First-principles data

RbTi3O5N in Immm by r2SCAN+rVV10 → bulk modulus 82 GPa
Sr2GeO3Se in Cmc21 by r2SCAN+rVV10 → density 4.69 g/cm³, cohesive energy 5.11 eV/atom
Tl2CuPdCl6 in P21 by r2SCAN+rVV10 (remark: the magnetic order is undecided) → magnetic moment 0.1 μB per atom
hexagonal Li3P in P63/mmc by r2SCAN+rVV10 → magnetic moment 0.0 μB per atom
ordered AuBr0.5Cl0.5 in I41md by r2SCAN+D4 → formation energy -0.2 eV per atom
ZrPtGe in Pnma by r²SCAN → shear modulus 88 GPa, Young's modulus 228 GPa
TiAl2 in Cmmm by r²SCAN → magnetic moment 0.0 μB per atom
RbNiAlF7 in P4mm by r²SCAN → volume 13 Å³ per atom
LiBiTc2O6 in R-3 by r²SCAN → magnetic moment 0.0 μB per atom
YMn4Ni2Ge2 in I4/mmm by r2SCAN+rVV10 → magnetic moment 1.9 μB per atom
RbPdAuCl4 in P21/c by r²SCAN → formation energy -1.0 eV per atom
Tl2SiAs2 in C2/c by r2SCAN+rVV10 → volume 26 Å³ per atom
CsB3S5 in P-421m by GGA-PBE → density 2.55 g/cm³, energy above competing phases 8 meV/atom, cohesive energy 4.50 eV/atom
CoVF8 in P21 by r2SCAN+rVV10 → density 3.36 g/cm³, energy above competing phases 9 meV/atom, cohesive energy 4.34 eV/atom
RbCr2F6 in C2 by r²SCAN (remark: the magnetic order is undecided) → largest atomic moment 3.05 μB, magnetisation 0.00 T, lead of parallel spins over the best other order -1 meV per magnetic atom
Ba4ScMo3F20 in P-1 by r2SCAN+U → volume 19 Å³ per atom